DFT results

## NiSi (space group Pnma, No. 62), random substitution of silicon by aluminum, 6.2 per 100 lattice sites, or 12% of the Si sites
DFT-PBEsol results
typical nearest-neighbor distance d(Al–Al): 3.15 angstrom
typical nearest-neighbor distance from Al to Si: 2.68 angstrom
typical nearest-neighbor distance from Al to Ni: 2.37 angstrom
typical nearest-neighbor distance d(Si–Si): 2.64 angstrom
typical nearest-neighbor distance from Si to Ni: 2.27 angstrom
typical nearest-neighbor distance d(Ni–Ni): 2.62 angstrom